{"formula": "NiPd₃Si₈", "sg": "Pm-3m, No. 221", "xc": "HSE06", "formation enthalpy [eV/atom]": -0.25}